Simulation summary

[HSE] CuSnSb (P3m1) (remark: doubtful: it includes the strain energy of another functional's geometry): heat of formation = 0.1 eV atom⁻¹